BaSr3O4 (Pm-3m), +2% biaxial strain in the (001) plane, other dimensions held / HSE06 hybrid DFT / average distance from each atom to its closest neighbor: 2.632 Å / shortest Sr–X distance (X in the first shell): 2.632 Å / largest Sr–ligand distance in the first coordination shell: 2.684 Å
monoclinic Nb3Ta2W (Cm, monoclinic) / DFT (PBEsol) / E_f: 0.0 eV/atom
tetragonal AlCu3Ga2 (P4/mmm, tetragonal), keeping the Ni3Ga2Al lattice / HSE06 hybrid DFT / N(E) within ~0.2 eV of EF: 0.200 states/eV per atom
monoclinic Ca5MgSSe5 (Cm, monoclinic) / r2SCAN meta-GGA / E_f: -2.2 eV/atom